{"formula": "Ag", "sg": "Fm-3m", "case": "in shear on (110) along [001], other stresses relaxed", "xc": "r2SCAN meta-GGA", "remark": "past the first instability in r2SCAN", "interatomic distance of the Ag-Ag neighbours stretched most by the load at 17.5% strain in shear [angstrom]": 3.141, "interatomic distance of the Ag-Ag neighbours stretched most by the load at 21% strain in shear [angstrom]": 3.205, "interatomic distance of the Ag-Ag neighbours stretched most by the load at 23% strain in shear [angstrom]": 3.247, "interatomic distance of the Ag-Ag neighbours stretched most by the load at 24.5% strain in shear [angstrom]": 3.281, "interatomic distance of the Ag-Ag neighbours stretched most by the load at 26.2% strain in shear [angstrom]": 3.323, "interatomic distance of the Ag-Ag neighbours stretched most by the load at 28% strain in shear [angstrom]": 3.367}